First-principles data

Crystal; Space group; Functional; Remark; Result
NdHI₂; P6₃/mmc, No. 194; HSE06+D3(BJ); -; "hole effective mass mh* harmonically averaged over directions 3.480 m₀; highest spin moment of any atom 2.922 μB"
Zn₃SbI₃; Pm, No. 6; MS-PBEl; -; hole effective mass mh* harmonically averaged over directions 0.247 m₀
ZnCd₄S₂Se₃; R3m, No. 160; r2SCAN+D3(BJ)-ATM; -; hole effective mass mh* harmonically averaged over directions 0.315 m₀
LiBa₂AgP₂; P6̄m2, No. 187; mTASK; -; hole effective mass mh* harmonically averaged over directions 0.208 m₀
K₃Cd₂Cl₇; I4/mmm, No. 139; DFT (PBEsol); doubtful; hole effective mass mh* harmonically averaged over directions 1.726 m₀
BaInAs; P3m1, No. 156; DFT (PBEsol); -; "hole effective mass mh* harmonically averaged over directions 0.226 m₀; Voigt–Reuss–Hill shear modulus 19.07 GPa; E_Hill 48.65 GPa; single-crystal elastic constant C11 67.60 GPa; single-crystal elastic constant C12 20.66 GPa"
Sr₂K₂AsPO₈; Amm2, No. 38; DFT (PBEsol); doubtful; hole effective mass mh* harmonically averaged over directions 5.187 m₀
MgCuInS3; Cm; DFT (LDA); doubtful; hole effective mass mh* harmonically averaged over directions 0.275 m₀
YAlO₃; P2₁/m, No. 11; mTASK; -; hole effective mass mh* harmonically averaged over directions 2.086 m₀
PrSeF; P4/nmm; hybrid DFT (HSE06); -; "hole effective mass mh* harmonically averaged over directions 0.443 m₀; highest spin moment of any atom 1.954 μB"
CdZn₇S₅Se₃; P3m1, No. 156; DFT (r2SCAN); -; hole effective mass mh* harmonically averaged over directions 0.457 m₀
AgCuCo₂O₄; P6̄m2, No. 187; AM05+SOC; doubtful: the gap is so narrow that the bands may be inverted; hole effective mass mh* harmonically averaged over directions 3.784 m₀
Zn₂AlGa₃O₈; R3̄m, No. 166; DFT (PBEsol); -; "hole effective mass mh* harmonically averaged over directions 1.876 m₀; Voigt–Reuss–Hill shear modulus 86.81 GPa; E_Hill 226.0 GPa; highest Γ-point phonon frequency of the simulation cell 697.0 cm-1; ΔE_mix vs. Fd3̄m ZnGa₂O₄ and Fd3̄m ZnAl₂O₄ 5.292 meV per atom; Poisson's ratio (Voigt–Reuss–Hill average) 0.302"
TiSn₂SSe₅; P3m1, No. 156; r2SCAN+rVV10; doubtful: the gap is so narrow that the bands may be inverted; hole effective mass mh* harmonically averaged over directions 0.174 m₀
TlLiCd₃O₄; Cm, No. 8; DFT (LDA); -; hole effective mass mh* harmonically averaged over directions 0.936 m₀
PbHgS₂; Pmc2₁, No. 26; HSE03; doubtful; hole effective mass mh* harmonically averaged over directions 0.760 m₀